Q: What does r2SCAN with spin–orbit coupling give for conduction electrons in Cd(CH₄N₂S)₂(SCN)₂·2H₂O in P1̄?
A: The Seebeck coefficient (1e+18 cm⁻³ doping, 600 K) is -718 μV/K, the Seebeck coefficient (1e+19 cm⁻³ doping, 600 K) is -520 μV/K, the Seebeck coefficient (1e+20 cm⁻³ doping, 600 K) is -321 μV/K and the Seebeck coefficient (1e+21 cm⁻³ doping, 600 K) is -119 μV/K.

Task: estimate the HSE06 with spin–orbit coupling result for holes in ZnBe3O4 in I-42m.
Answer: Seebeck coefficient (1e+18 cm⁻³ doping, 600 K) 772 μV/K, Seebeck coefficient (1e+19 cm⁻³ doping, 600 K) 573 μV/K, Seebeck coefficient (1e+20 cm⁻³ doping, 600 K) 377 μV/K and Seebeck coefficient (1e+21 cm⁻³ doping, 600 K) 200 μV/K

Q: What does DFT-HSE06 give for holes in TmP5 in P21/m?
A: The Seebeck coefficient (1e+18 cm⁻³ doping, 600 K) is 540 μV/K, the Seebeck coefficient (1e+19 cm⁻³ doping, 600 K) is 353 μV/K, the Seebeck coefficient (1e+20 cm⁻³ doping, 600 K) is 179 μV/K and the Seebeck coefficient (1e+21 cm⁻³ doping, 600 K) is 89 μV/K.

Task: estimate the r2SCAN with spin–orbit coupling result for hole carriers in SrYCuSe₂S in Cmcm.
Answer: Seebeck coefficient (1e+18 cm⁻³ doping, 600 K) 632 μV/K, Seebeck coefficient (1e+19 cm⁻³ doping, 600 K) 435 μV/K, Seebeck coefficient (1e+20 cm⁻³ doping, 600 K) 252 μV/K and Seebeck coefficient (1e+21 cm⁻³ doping, 600 K) 113 μV/K

Task: estimate the HSE06 with spin–orbit coupling result for conduction electrons in bismuth niobate in Cmc2₁.
Answer: Seebeck coefficient (1e+18 cm⁻³ doping, 600 K) -580 μV/K, Seebeck coefficient (1e+19 cm⁻³ doping, 600 K) -383 μV/K, Seebeck coefficient (1e+20 cm⁻³ doping, 600 K) -197 μV/K and Seebeck coefficient (1e+21 cm⁻³ doping, 600 K) -66 μV/K

Q: What does HSE06 with spin–orbit coupling give for hole carriers in zinc selenide in R3m?
A: The Seebeck coefficient (1e+18 cm⁻³ doping, 600 K) is 588 μV/K, the Seebeck coefficient (1e+19 cm⁻³ doping, 600 K) is 391 μV/K, the Seebeck coefficient (1e+20 cm⁻³ doping, 600 K) is 203 μV/K and the Seebeck coefficient (1e+21 cm⁻³ doping, 600 K) is 70 μV/K.

Task: estimate the r2SCAN with spin–orbit coupling result for conduction electrons in skutterudite rhodium triantimonide (remark: The undoped crystal's own electrons and holes change the coefficient by 10 μV/K or more up to 10¹⁹ per cm³ at 300 K, up to 10²⁰ at 600 K and up to 10²⁰ at 900 K, and the second set's often at heavier doping and lower temperature too. Those values, of which some even have their sign reversed, hang on the gap, and on giving electrons and holes the same relaxation time. HSE06 gives these bands a gap of 0.09 eV).
Answer: Seebeck coefficient (1e+18 cm⁻³ doping, 600 K) 25 μV/K, Seebeck coefficient (1e+19 cm⁻³ doping, 600 K) -62 μV/K, Seebeck coefficient (1e+20 cm⁻³ doping, 600 K) -241 μV/K and Seebeck coefficient (1e+21 cm⁻³ doping, 600 K) -113 μV/K

Q: What does HSE06 with spin–orbit coupling give for conduction electrons in MgSnAsP in I2₁2₁2₁?
A: The Seebeck coefficient (1e+18 cm⁻³ doping, 600 K) is -336 μV/K, the Seebeck coefficient (1e+19 cm⁻³ doping, 600 K) is -161 μV/K and the Seebeck coefficient (1e+20 cm⁻³ doping, 600 K) is -117 μV/K.